First-principles data

AgCu2Al3 (110) surface (space group P2/m), d_slab = 4.8 Å
functional: r2SCAN
mean nearest-neighbour (NN) spacing: 2.405 Å
distance between the top and bottom atomic planes of the slab: 2.943 Å
shortest interatomic distance: 2.374 Å

TiO2 (space group P3221)
functional: PBEsol
static relative permittivity: 8.1
experiment: TiO2 (phase not stated): static permittivity 90 (ceramic, 293 K)